Simulation summary

[HSE06] SiO2 on Si0.5Ge0.5(001) with the in-plane lattice parameter of the Si0.5Ge0.5 fixed to that of Si, Si dangling bond (backed by two Si and one Ge, a centre of the Pb family) near the interface, 0.9 Å into the Si0.5Ge0.5 from interface 1, total charge 0, reaction: Si-H + H2O → Si-OH + H2 (remark: one path at one site in one model; not checked against measurements): transition-state energy relative to the isolated neutral passivated site and gas-phase H2O = 1.64 eV, FS energy vs. lone neutral passivated center and H2O(g) = -0.19 eV
[HISS] Si DB backed by three Si atoms near the Si(001)/Al2O3 interface, 0.5 Å into the Si from interface 2, the lower (001) face of Si against Al2O3, total charge 0, reaction: Si-H + H2O → Si-OH + H2 (remark: one path at one site in one model; not checked against measurements): transition-state energy relative to the isolated neutral passivated site and gas-phase H2O = 1.83 eV, FS energy vs. lone neutral passivated center and H2O(g) = -0.51 eV